crystal; case; functional; remark; adsorption-induced vacuum level shift ΔE_vac (relative to the surface without adsorbate) [eV]
hydroxylated monoclinic ZrO2(-111) surface (4.5 bridging OH/nm²); intact adsorbed H2O, surface coverage 0.75 nm⁻²; r2SCAN on r2SCAN+rVV10 geometries; a bond of the surface opens; -0.04
OH/NH-terminated β-Si3N4(0001) with 6.0 OH nm⁻² and 6.0 NH nm⁻²; intact adsorbed ZrCl4, surface coverage 0.67 nm⁻²; r2SCAN on r2SCAN+rVV10 geometries; "the surface is metastable, as it has a lower form; a bond of the surface opens"; 0.41
Si0.5Ge0.5(100)-(2×1):Cl with one Cl per dimer atom; reacted H2O2 (split into 2 × OH (on Si)), surface coverage 0.82 nm⁻²; r2SCAN on r2SCAN+rVV10 geometries; "one random arrangement of the alloy; other products may be lower"; -0.23
hydroxylated α-Al2O3(0001) slab carrying 15.3 bridging OH groups per square nanometer of surface; adsorbed product of the step O-H* + CoCp2 → O-Co(C5H5)* + CpH, surface coverage 0.73 nm⁻²; r2SCAN on r2SCAN+rVV10 geometries; "the program warned about the relaxation's electronic state; the product may have lower forms"; 0.64
hydroxylated m-HfO2(-111) slab with 2.3 singly coordinated and 2.3 bridge-bonded OH groups per nm² of surface; intact adsorbed SiCl2, surface coverage 0.76 nm⁻²; r2SCAN on r2SCAN+rVV10 geometries; at best metastable, as a reacted form is lower; 0.74
clean (100)-oriented MgO surface; intact adsorbed SiH2(NEt2)2, surface coverage 0.57 nm⁻²; r2SCAN on r2SCAN+rVV10 geometries; -; -0.02
α-cristobalite SiO2(101) surface with 4.9 single silanol groups per nm²; adsorbed product of the step O-WF5* + N2H4 → O-WF4(NHNH2)* + HF (earlier: WF6 binds at O-H and loses F as HF), surface coverage 0.61 nm⁻²; r2SCAN on r2SCAN+rVV10 geometries; the product may have lower forms; 0.13
bare TiO2 anatase (101) surface; intact adsorbed SiHCl3, surface coverage 0.86 nm⁻²; r2SCAN on r2SCAN+rVV10 geometries; at best metastable, as a reacted form is lower; -0.32